According to SevenNet-0 (machine-learned potential), Ba₂Bi₂O₂Te₃ (C2/m, monoclinic) has a formation energy per atom of -1.39 eV atom⁻¹. According to DFT-r2SCAN, arsenopyrite-type FeAsTe has a computed band gap Eg of 0.93 eV. According to DFT-r2SCAN, HfZr₃Sn₂N₂ (P3m1, trigonal) has an average DOS within approximately ±0.2 eV of the Fermi level of 0.410 states/eV per atom. According to r2SCAN+D3(BJ), ZrMo₂Se₈ (C2/m, monoclinic) has a computed band gap Eg of 0.00 eV.